Calculated properties

PdSi in #221 by DFT-r2SCAN -> density of states within about 0.2 eV of the Fermi energy 0.312 states/eV per atom, average Fermi velocity 9.918 10⁵ m/s, total energy with respect to the Pnma structure 332.6 meV per atom
Ta2IrAl5 in C2/m, +1.2% uniaxial strain along [010] by TASK -> density of states within about 0.2 eV of the Fermi energy 0.432 states/eV per atom
hcp Fe in #194, [11-20]–[1-100] shear strain: +3.6% by mBEEF -> density of states within about 0.2 eV of the Fermi energy 1.144 states/eV per atom, average Fermi velocity 3.725 10⁵ m/s, ΔE vs. the undeformed cell 7.602 meV per atom, shear stress σs 7.222 GPa
Mn2CoPtNi2 in #99 by DFT (LDA) -> density of states within about 0.2 eV of the Fermi energy 1.335 states/eV per atom, near-EF spin polarization 32.62 %, C11 242.0 GPa, C12 269.5 GPa, C13 207.4 GPa, C33 232.2 GPa
Pt5NiGe3 in #38 by DFT (LDA) -> density of states within about 0.2 eV of the Fermi energy 0.281 states/eV per atom
HfCoGa5 in #123 by DFT-PBEsol -> density of states within about 0.2 eV of the Fermi energy 0.356 states/eV per atom
Nb2V3Mo in R-3m by DFT-PBEsol (remark: doubtful: the average over energy may be far from the value at the Fermi level itself, and can even change the other way) -> density of states within about 0.2 eV of the Fermi energy 0.832 states/eV per atom
Sc5Co4Ga in #123 by vdW-DF2 -> density of states within about 0.2 eV of the Fermi energy 0.508 states/eV per atom, near-EF spin polarization 31.18 %, largest atomic spin magnetic moment 0.705 μB
LuNi4Ga2Al in R-3m by WC -> density of states within about 0.2 eV of the Fermi energy 0.479 states/eV per atom
CrMn3Ni2 in #38, under biaxial strain of +1.6% in the (001) plane by DFT-PBEsol -> density of states within about 0.2 eV of the Fermi energy 1.388 states/eV per atom, ΔE vs. the undeformed cell 7.569 meV per atom, average in-plane stress (tensile positive) 6.997 GPa
Ag2PtCu4Al3 in P3m1 by BEEF-vdW -> density of states within about 0.2 eV of the Fermi energy 0.356 states/eV per atom
Mo3B4 in #71, with the lattice vectors of Cr3B4 by DFT (LDA) -> density of states within about 0.2 eV of the Fermi energy 0.338 states/eV per atom
Hf3NbCN2 in #44, +1% strain applied along the [001] axis by DFT-PBEsol -> density of states within about 0.2 eV of the Fermi energy 0.426 states/eV per atom, ΔE vs. the undeformed cell 1.489 meV per atom, σ (uniaxial, tension positive) 3.906 GPa
ZrTiSe2Te2 in P-3m1 by LDA+SOC -> density of states within about 0.2 eV of the Fermi energy 0.539 states/eV per atom
CdCu2ZnO4 in #44 by r2SCAN+rVV10 -> density of states within about 0.2 eV of the Fermi energy 0.394 states/eV per atom
TaSe2 in #42, under biaxial strain of +1% in the (010) plane by r2SCAN-L -> density of states within about 0.2 eV of the Fermi energy 0.833 states/eV per atom, average Fermi velocity 2.494 10⁵ m/s